DFT results

trigonal Al<sub>3</sub>AsSb<sub>2</sub> [P3m1], neutral aluminum vacancy (site 4 of 6), 36-atom cell; PBE; calculated energy gap between occupied and unoccupied states 0.000 eV
Ti2Ru3RhAl2 [P4/mmm], Mn substituting for Rh, 1 in 4; PBEsol; D(E) averaged from about 0.4 eV below to about 0.4 eV above E<sub>F</sub> 0.482 states/eV per atom